DFT results

Within r2SCAN on r2SCAN+rVV10 geometries, a C atom (bonded to 3 H and N; one of 6 alike) of intact adsorbed SiH(NMe2)3 on bare NiAl(110) (coverage 1.08 per nm²) (remark: at best metastable, as a reacted form is lower) is found to have a Q_Bader of C (ground state) of 0.27 e and a difference between the highest and lowest initial-state C 1s shifts of like atoms of 0.41 eV.

Al_Si in sinoite (Si2N2O) (charge +1, spin 1, about C1 symmetry, nucleus: O with 2 Si at 1.60 to 1.64 Å, 2.65 Å from the atom with the most spin, mean of 2 alike) was studied in DD-PBE0 on HSE06 geometries, where its isotropic ¹⁷O hyperfine constant A_iso equals -6.07 MHz, its electron–nuclear dipolar coupling constant T for ¹⁷O (A∥ = A_iso + 2T) equals -2.44 MHz, its eQV_zz/h at the ¹⁷O nucleus equals -5.20 MHz and its spin density integrated over the atom's Voronoi cell equals 0.025 electrons.

An F atom (bonded to Ti of the surface) of reacted F2 (split into 2 × F (on Ti)) on bare TiO2 anatase (101) surface (coverage 0.86 × 10¹⁴ cm⁻²) was studied in PBEsol ΔSCF on r2SCAN+rVV10 geometries (remark: its lab check passed, but had no case like this; other products may be lower), where its E_B(F 1s) (adsorbate-free surface E_vac = 0, calibrated to one experimental line) equals 689.44 eV.

Within binary-encounter-Bethe (BEB) theory on Hartree-Fock orbitals with an ωB97M-V threshold, gaseous Mo(CO)5(OH2) (name: aquapentacarbonylmolybdenum) (remark: not checked against measurements; its ionization threshold is unsure; Hartree-Fock's electronic state may differ from DFT's) is found to have a σ_max (total electron-impact ionization) of 20.9 Å² and an electron energy at the ionization cross section maximum of 89 eV.

Within r2SCAN+rVV10//rev-vdW-DF2, CH3I on the Si-terminated IrSi(011) surface (axes b < a < c) (remark: the same calculation in rev-vdW-DF2 missed its lab check) is found to have a surface binding energy of the adsorbate, E_b (negative if bound) of -0.71 eV and a formation energy w.r.t. CH4(g) + HI(g) + H2(g) of 0.02 eV.

CaTiO3 (perovskite, 8 f.u. cell, 5 Zr in place of Ti) (single quasirandom supercell with P1 symmetry at zero stress, pseudocubic axes a, b, c from shortest to longest) was studied in DFT-LDA (remark: the same calculation in r2SCAN+rVV10 missed its lab check; the cell is polar, so this may be a frozen ferroelectric's response), where its soft-mode frequency along the a axis equals 72 cm⁻¹, its b-axis soft-mode frequency equals 203 cm⁻¹, its soft TO mode frequency for E ∥ c equals 182 cm⁻¹, its ratio of the soft-mode dielectric strength to the ionic permittivity along a equals 0.25, its fraction of the b-axis ionic permittivity due to the soft mode equals 0.26 and its ratio of the soft-mode dielectric strength to the ionic permittivity along c equals 0.13.

the surface of amorphous InGaZnO4, initially clean, on which O atoms at an areal density of 3.4 nm⁻² have each been replaced with 2 Br (cell area 1.16 nm²) was studied in r2SCAN+rVV10 (remark: a rebuilt layer, which a real surface needn't reach; one patch of a glass that a learned potential made), where its highest occupied state of the slab's upper half relative to the vacuum level equals -7.18 eV and its conduction band minimum of the slab's upper half relative to vacuum equals -5.40 eV.

the aqueous cleavage of the Si-N bond of Si(NHSiH3)2(OH)-NHSiH3 (a cluster model of silicon nitride) by NH2OH (by its O) (extra explicit waters: 3, etchant: 1 M, mechanism: associative) was studied in r2SCAN-D4/SMD//B3LYP-D4 (remark: this method missed its lab check), where its G(reactant complex) − G(separated reactants) at 25 °C equals 12.8 kJ/mol, its ΔG‡(TS1) vs. separated reactants (Si–O formation, 25 °C) equals 51.0 kJ/mol, its Gibbs free energy of the first intermediate (adduct) relative to the separated reactants at 25 °C equals 50.7 kJ/mol, its TS2 free energy referenced to the free reactants (H-transfer step, T = 25 °C) equals 52.2 kJ/mol, its ΔG(separated reactants → adduct Int2) at 25 °C equals 28.7 kJ/mol and its ΔG(INT3, adduct) vs. separated reactants at 25 °C equals 28.8 kJ/mol.